DFT results

| compound | symmetry | system | functional | remark | result |
|---|---|---|---|---|---|
| NbN | Fm-3m | in hydrostatic tension | DFT-r2SCAN | in r2SCAN the structure is unstable, or nearly so, even before it's strained | shortest Nb-N distance (among the unstrained crystal's neighbours, at the highest stress) 2.56 Å; longest Nb-N distance (among the unstrained crystal's neighbours, at the highest stress) 2.56 Å |
| amorphous multicomponent oxide with In, Ga and Zn cations in a mole ratio of 5:1:6 | - | Ga atom (bonded to 5 O; to 4 O without the defect; 2.53 Å from the defect) at interstitial H (charge -1; as a hydroxyl; nearest metals Ga at 2.4 Å, In at 2.5 Å, Ga at 2.5 Å, Zn at 2.6 Å and Zn at 2.6 Å) | LAK on r2SCAN geometries | such values missed their lab check; a learned potential made the glass; it may ionize in a larger cell; metals trap two of the electrons, and in HSE06 such forms are almost never as stable as charge +1; includes a lasting rearrangement of the glass | quadrupole coupling C_Q of ⁷¹Ga -18.5 MHz |
| aqueous oxidation of the Si-H bond of SiH(GeH3)2-H (a SiGe cluster model) by H2O2 with HCl | - | 3 more explicit waters, c(etchant) = 1 mol/L, etchant preassembled, oxidation in one step | ωB97M-V/C-PCM//B3LYP-D4 | this method missed its lab check; probably too high, as this functional overestimates saddles with a long O-O bond | Gibbs energy of the transition state relative to the separated reactants (Si-O forms, H-O forms, Si-H breaks, O-O breaks and H transfer, 25 °C) 143.1 kJ/mol |
| Si(100)(2×1) with two Cl atoms per dimer (one on each Si) | - | etch step (*O)(*Si)(*SiCl)SiCl + Cl2(g) → (*O)(*SiCl)SiCl2 + *SiCl (Cl2 breaking the Si-Si back bond; O inserted in one of its back bonds), cell area 1.18 nm² | r2SCAN+rVV10 | its k-points omit Γ, so the gap may be too wide | highest occupied level of the slab (before the step, relative to vacuum) -6.27 eV; lowest unoccupied level of the slab (before the step, relative to vacuum) -4.56 eV; highest occupied level of the slab (after the step, with any gaseous product gone, relative to vacuum) -6.22 eV; lowest unoccupied level of the slab (after the step, with any gaseous product gone, relative to vacuum) -4.59 eV |
| pristine Al(111) | - | ordered monolayer of the carboxylic acid C12H24O2 (R-COOH → RCOO* + ½ H2, R = undecyl), areal density 4.84 nm⁻², 1-molecule supercell | optB88-vdW on rev-vdW-DF2 geometries | not checked against measurements; noisy by about 0.05 eV | work function of the uncoated surface 4.26 eV |
| amorphous In-Zn oxide (In:Zn = 1:3) | - | O atom (bonded to 2 In and 2 Zn; to 1 In and 2 Zn without the defect; 3.33 Å from the defect) at interstitial H (charge +1; as a hydroxyl; nearest metals Zn at 2.3 Å, Zn at 2.5 Å, In at 2.6 Å, In at 2.9 Å and Zn at 2.9 Å) | LAK on r2SCAN geometries | such values missed their lab check; a learned potential made the glass; includes a lasting rearrangement of the glass | quadrupole coupling C_Q of ¹⁷O 2.94 MHz |
| an As vacancy near the interface of Al2O3 on cation-terminated In0.5Ga0.5As(001) | - | 4.9 Å into the In0.5Ga0.5As from interface 1, the upper cation-terminated (001) face of In0.5Ga0.5As against Al2O3, at a site bonded to 2 Ga + 2 In | HISS | one site in one model; the defect moves or rebonds away from this site; includes a wider rearrangement of the stack; the same calculation in HSE06 missed its lab check | effective correlation energy U (charge -2) -0.15 eV |
| amorphous multicomponent oxide with In, Ga and Zn cations in a mole ratio of 1:1:4 | - | In atom (with a share of the trapped electrons; neighbours O at 2.04, 2.10 and 2.30 Å; nearest metal Zn at 2.73 Å; 1.82 Å from the defect) at an O vacancy holding one H (charge -1; as H on metal; the missing O was bonded to 1 In and 2 Zn; nearest metals Zn at 1.6 Å, Zn at 1.8 Å, In at 1.8 Å, In at 2.8 Å and Zn at 2.8 Å) | DFT-r2SCAN | such values missed their lab check, which had only other elements; a learned potential made the glass; metals trap two of the electrons, and in HSE06 such forms are almost never as stable as charge +1 | quadrupole coupling C_Q of ¹¹⁵In 313 MHz; field-gradient asymmetry η 0.79 |
| zinc-blende Si0.5Ge0.5 | - | interstitial Mn, ordered alloy, lowest-energy configuration along the migration path | DFT-PBEsol | not checked against measurements | lowest principal value of the elastic dipole (positive if it expands the crystal) (charge 0) 0.9 eV; middle principal value of the elastic dipole (positive if it expands the crystal) (charge 0) 0.9 eV; highest principal value of the elastic dipole (positive if it expands the crystal) (charge 0) 2.4 eV |
| cubic HfC (hafnium carbide) | Fm-3m, no. 225 | Pt diffusion via vacancies, replacing carbon, with a carbon-site vacancy as its partner | PBEsol on r2SCAN geometries | not checked against measurements | solute-vacancy binding energy (positive if they attract) 0.25 eV |
| hexagonal lanthana | P-3m1, no. 164 | complex of an Al-for-La substitution and interstitial H, charge 0, spin 1/2, about C1 symmetry, nucleus: La with 7 O at 2.33 to 2.75 Å, 3.86 Å from the atom with the most spin | DD-PBE0 on HSE06 geometries | this charge is never the stable one; the cell is far too small for this state | net spin on the atom (in its Voronoi cell) 0.005 electrons |
| hexagonal SiC (silicon carbide) | P63mc, no. 186 | interstitial Na atom at the C-type core of the Frank partial of vacancy character, 4H polytype, b = 1/4[0001], line direction ⟨11-20⟩, fault plane (0001), lowest-energy core found, one defect every 12.3 Å along the line | DFT-r2SCAN | - | distance from Na to its nearest atom (in the bulk, charge +1) 2.09 Å; Löwdin charge of Na (in the bulk, charge +1) 0.82 e |
| diffusion of H toward the bulk at the Si/Ti-terminated TiSi(210) surface | - | axes b < c < a, 1.0 H atoms/nm², from its most stable site up to 2.15 Å deep to that 2.15 to 4.3 Å deep | r2SCAN+rVV10 on rescaled rev-vdW-DF2 geometries | not checked against measurements | overall barrier (without zero-point energy) 0.92 eV |
| amorphous multicomponent oxide with In, Ga and Zn cations in a mole ratio of 1:3:2 | - | O atom (bonded to 1 In, 1 Ga and 1 Zn; 3.71 Å from the defect) at an O vacancy (charge 0; the missing O was bonded to 1 In, 2 Ga and 1 Zn; nearest metals In at 1.6 Å, Ga at 2.0 Å, Zn at 2.1 Å, Ga at 2.2 Å and Zn at 3.6 Å) | HSE06 on r2SCAN geometries | such values missed their lab check; a learned potential made the glass | quadrupole coupling C_Q of ¹⁷O 4.27 MHz |
| substrate-free film of 6 cation layers cut parallel to (10-10) from a wurtzite-type AlN crystal (P63mc) | - | 3x2 cell, bare film, Sc-doped at 1 Al sites, cell area 92 Å², dopants in the 2nd cation layer | r2SCAN+rVV10 | not checked against measurements; the k-mesh can miss a band edge | ionisation energy (face near the dopants) 5.74 eV; ionisation energy (far face) 5.85 eV; electron affinity (face near the dopants) 2.60 eV; electron affinity (far face) 2.71 eV; calculated band gap (counting any surface states) 3.14 eV |
| RP-phase Ba4Ti3O10 | - | stress-free, space group Fmm2, the ideal Ruddlesden-Popper cell's axes a ≤ b | DFT-PBEsol | not checked against measurements | mean bond angle at the anions that join octahedra 174.5 degrees; largest deviation of a cell angle from 90° 0.1 degrees |